Calculations on Ni(tmeda)Cl2 adsorbed on Ni-terminated δ-Ni2Si(100) (axes b < a < c) (tmeda: tetramethylethylenediamine) with rev-vdW-DF2 yield a shortest Cl–Ni bond length between adsorbate and surface of 2.22 Å, a nickel–nitrogen bond length in the adsorbate of 2.02 Å, a maximum C-N bond length within the adsorbate of 1.49 Å, a C–C bond distance in the adsorbate of 1.51 Å and a maximum Ni-Cl bond length within the adsorbate of 2.22 Å.
With r2SCAN+rVV10, we obtain for clean NiO(100) with adsorbed TiCl₄ (undissociated, 0.73 molecules/nm²) (remark: no Hubbard U) a shortest bond from adsorbate Cl to surface Ni of 2.42 Å, a shortest bond from adsorbate Ti to surface O of 1.79 Å and a largest change in Ti-Cl bond length on adsorption of 0.158 Å.